[ensemble Monte Carlo (on r2SCAN's valleys corrected by HSE06)] spinel magnesium thioindate: electron v_d,max = 1.25 10⁷ cm/s, E-field to attain 90% of max. electron velocity = 180 kV/cm, longitudinal electron mobility (∥ E, Monte Carlo) = 120 cm²/(V s), mean electron energy ⟨E⟩ (F = 100 kV/cm) = 0.061 eV, transient electron drift velocity averaged over the initial 50 nm at 100 kV/cm = 0.75 10⁷ cm/s, v_drift (electrons, F = 100 kV/cm) = 0.79 10⁷ cm/s